{"compound": "MgY3O (magnesium yttrium oxide)", "space_group": "Pm-3m, #221", "method": "r2SCAN+rVV10", "D(E) averaged from about 0.2 eV below to about 0.2 eV above EF [states/eV per atom]": 0.469}
{"compound": "IrO2 (iridium oxide)", "space_group": "P4_2/mnm, #136", "system": "under uniaxial strain of +3% in the [001] direction", "method": "MS-B86bl", "D(E) averaged from about 0.2 eV below to about 0.2 eV above EF [states/eV per atom]": 0.493, "E(ε) − E(0) [meV per atom]": 15.18, "uniaxial stress (tension positive) [GPa]": 15.34}